First-principles data

monoclinic Pt<sub>3</sub>Pd<sub>3</sub>Si<sub>2</sub>Ge (Pm) by DFT-PBE (remark: doubtful: it includes the strain energy of another functional's geometry) -> energy of mixing from PdPtGe and PdPtSi in the P1 structure -10.88 meV/atom